Simulation summary

crystal  space group  theory  result  experiment
Gd₅Si₃B  No. 193  DFT-r2SCAN  density 7.03 g/cm³; energy above competing phases 200 meV/atom; cohesive energy 5.02 eV/atom; states at Fermi level 0.48 per eV per atom  -
Mg₃O₂S  No. 26  r2SCAN+rVV10  density 2.76 g/cm³; energy above competing phases 75 meV/atom; cohesive energy 4.88 eV/atom  -
NiCu₄P₂  No. 123  r2SCAN+rVV10  density 7.29 g/cm³; energy above competing phases 220 meV/atom; cohesive energy 4.05 eV/atom; states at Fermi level 0.41 per eV per atom  -
Au2Sc2SnS4  Cm  r2SCAN+rVV10  density 6.54 g/cm³; energy above competing phases 54 meV/atom; cohesive energy 4.83 eV/atom; states at Fermi level 0.07 per eV per atom  -
Ca₅VP₄  No. 2  DFT-r2SCAN  density 2.47 g/cm³; energy above competing phases 101 meV/atom; cohesive energy 4.03 eV/atom; states at Fermi level 0.12 per eV per atom  -
Cu₂TaO₃  No. 13  DFT-r2SCAN  density 7.40 g/cm³; cohesive energy 5.86 eV/atom; states at Fermi level 0.082 per eV per atom  -
La₂Fe₁₁Ir₆  No. 166  DFT-r2SCAN  density 11.48 g/cm³; energy above competing phases 184 meV/atom; cohesive energy 5.50 eV/atom; states at Fermi level 0.59 per eV per atom  -
BiSb₂Se₅  No. 12  r2SCAN+rVV10  density 6.24 g/cm³; energy above competing phases 51 meV/atom; cohesive energy 2.97 eV/atom  -
Na₃Cu₃O₄  No. 12  r2SCAN+U  density 4.51 g/cm³; energy above competing phases 45 meV/atom  -
CsV3TeSe2  P21/m  r2SCAN+D4  density 5.09 g/cm³; energy above competing phases 35 meV/atom; states at Fermi level 0.37 per eV per atom  -
V2AuGe  P-1  DFT-r2SCAN  density 10.29 g/cm³; energy above competing phases 44 meV/atom; cohesive energy 4.44 eV/atom; states at Fermi level 0.43 per eV per atom  -
Tl₂MoSe₄  No. 14  DFT-r2SCAN  density 6.13 g/cm³; energy above competing phases 46 meV/atom; cohesive energy 3.33 eV/atom  -
LiAlO2  I-42d  r2SCAN+rVV10  density 2.74 g/cm³; energy above competing phases 48 meV/atom; cohesive energy 5.73 eV/atom  LiAlO2 (phase not stated): density = 2.55 g/cm³
CoMnO₂(BO₃)  No. 14  r2SCAN+U  density 4.88 g/cm³; energy above competing phases 73 meV/atom  -
TlCaF5  C2/c  r2SCAN+rVV10  density 4.74 g/cm³; energy above competing phases 90 meV/atom; cohesive energy 4.21 eV/atom  -
Ca₃ZrO₅  No. 194  DFT-r2SCAN  density 4.19 g/cm³; energy above competing phases 216 meV/atom; cohesive energy 6.12 eV/atom  -
MgBe₂P₂  No. 115  DFT-r2SCAN  density 2.14 g/cm³; cohesive energy 3.73 eV/atom  -
ZrO₂  No. 12  DFT-r2SCAN  density 4.59 g/cm³; energy above competing phases 91 meV/atom; cohesive energy 7.44 eV/atom  ZrO2 (phase not stated): density = 5.76 g/cm³, cohesive energy = 7.573 eV per atom (heats of formation)
Ca₃LaGaSb₄  No. 2  DFT-r2SCAN  density 4.79 g/cm³; energy above competing phases 25 meV/atom; cohesive energy 3.67 eV/atom; states at Fermi level 0.02 per eV per atom  -
CaIn2Te4  P4/nbm  DFT-r2SCAN  density 5.34 g/cm³; energy above competing phases 46 meV/atom; cohesive energy 3.11 eV/atom  -
Y₃RuO₇  No. 20  DFT-r2SCAN  density 5.61 g/cm³; energy above competing phases -9 meV/atom; cohesive energy 6.55 eV/atom  -
Au₃GaO₄  No. 65  DFT-r2SCAN  density 11.33 g/cm³; energy above competing phases 83 meV/atom; cohesive energy 3.70 eV/atom  -
Cr3Mn3In2  P4mm  DFT-r2SCAN  density 6.89 g/cm³; energy above competing phases 67 meV/atom; cohesive energy 3.08 eV/atom; states at Fermi level 0.49 per eV per atom  -
YCoTiI7  C2/m  r2SCAN+U+rVV10  density 4.93 g/cm³; energy above competing phases 46 meV/atom  -